DFT results

Cu3Sn (space group Pm-3m)
functional: rMS-RPBEl
density of electronic states g(E) within roughly 0.2 eV on either side of the Fermi level: 0.274 states/eV per atom
avg. Fermi velocity vF: 11.06 10⁵ m/s

tetragonal Cr2V3(001) surface (space group I4/mmm), 7.3 Å slab
functional: BEEF-vdW
density of electronic states g(E) within roughly 0.2 eV on either side of the Fermi level: 1.223 states/eV per atom

tetragonal Mg5Zr4(110) surface (space group I4/mmm), 13.9 Å slab
functional: r2SCAN+SOC
density of electronic states g(E) within roughly 0.2 eV on either side of the Fermi level: 1.126 states/eV per atom

FeO2Pt, thin (11-20)-oriented layer, about 8 Å thick, orientation given in the ordered crystal's axes, with chromium in place of the outermost iron
functional: vdW-DF2
density of electronic states g(E) within roughly 0.2 eV on either side of the Fermi level: 0.707 states/eV per atom
spin polarisation in the vicinity of the Fermi level: -34.46 %
largest atomic spin magnetic moment: 2.657 μB